Simulation summary

BaHg [Pm-3m] / DFT (r2SCAN) / DOS at the Fermi level 0.69 per eV per atom